PBEsol predicts that monoclinic Ge4 Pd3 Pt1 (space group Pm) has an average of the 10 shortest interatomic distances from the Pd site of 2.723 Å. GFN1-xTB (tight binding) gives trigonal Al1 Ga1 In1 P3 (space group P3m1) (-0.75% uniaxial strain along [1-100]) a lowest ω_opt(Γ) (< 0 if imaginary) of 49.69 cm-1. MACE-MPA-0 (machine-learned potential) predicts that monoclinic Cd1 Mg2 Se4 Zn1 (space group Cm) has a formation energy per atom of -1.0 eV per atom. rigid-ion Morse (force field) gives rhombohedral Ge1 Mg2 O6 Sn1 (space group R3) a G_VRH of 78.97 GPa, a Young's modulus E in the Hill approximation of 204.3 GPa, a C11 of 328.6 GPa, a C12 of 130.4 GPa, a C13 of 85.15 GPa and a C33 of 251.3 GPa. PBE+D3(BJ) gives rhombohedral Bi2 I2 P2 Sn1 (space group R3m) (at 6 GPa) a relative volume change of -10.84 %. PBEsol gives orthorhombic Fe1 Na2 O3 (space group Cmc2_1) (+1% biaxial strain in the (001) plane, other dimensions held) (remark: doubtful: the gap is so narrow that the bands may be inverted) a hole eff. mass (directional harmonic avg.) of 1.806 m_e. LAK predicts that trigonal Ge1 S4 Se4 Sn2 Zr1 (space group P3m1) (on the lattice of HfZrSn2S4Se4) has a calculated band gap Eg of 0.3 eV. PET-OMat-S (machine-learned potential) predicts that rhombohedral Al1 La2 O6 Sc1 (space group R-3) (+2% biaxial strain in the (0001) plane) has an elastic strain energy of 10.54 meV/atom and a ⟨σ∥⟩ (tension positive) of 6.689 GPa. PET-OMAD-S (machine-learned potential) predicts that cubic Al1 Nb6 Pt1 (space group Pm-3) (remark: without LO-TO splitting) has a maximum zone-center phonon frequency (no LO-TO splitting) of 275 cm-1. PBE+U predicts that monoclinic Co1 Fe1 O8 P2 (space group P2_1/m) has a magnetic moment per atom of 0.1 μB per atom. PET-OMAD-S (machine-learned potential) gives tetragonal Ag1 Ge2 In2 (space group I4_1/amd) an average volume per atom of 22 Å³/atom. PBE+D3(BJ) gives CuPt-type InGaAs2 (+1.5% biaxial strain in the (0001) plane) an average volume per atom of 26 Å³/atom.